AcIBrF (space group R3m, No. 160)
functional: HSE06
calculated least direct gap: 4.58 eV
calculated band gap with spin-orbit coupling: 4.18 eV
calculated least direct gap with spin-orbit coupling: 4.22 eV

K3Ag3MgBr8 (space group R-3m)
functional: HSE06
calculated band gap: 3.86 eV

HfPtAg (space group P4/nmm)
functional: r²SCAN
mean interband ε2 from 800 to 2500 nm: 11

C11H12Cl2N2OS (space group P-1, No. 2)
functional: r2SCAN+rVV10
nearest neighbours (H–N): 1.02 Å
nearest neighbours (C–H): 1.08 Å
nearest neighbours (C–O): 1.23 Å
nearest neighbours (C–N): 1.34 Å
nearest neighbours (C–C): 1.38 Å
nearest neighbours (C–S): 1.67 Å